Computed values

compound & space group & case & method & remark & strain perpendicular to the (0001) plane [%] \\
\hline
LuBiAl$_{2}$O$_{6}$ & R3 & -1.2% biaxial strain in the (0001) plane & GGA-PBE & - & 0.726 \\
Ge$_{9}$Si$_{5}$ & R3m & -1.6% biaxial strain in the (0001) plane & GGA-PBEsol & - & 0.647 \\
TiTaW$_{2}$Mo$_{4}$ & R$\bar{3}$m & +1% biaxial strain in the (0001) plane & GGA-PBEsol & - & -1.000 \\
CrZrCN & R3m & -1% biaxial strain in the (0001) plane & GGA-PBEsol & not the ground state & 0.640 \\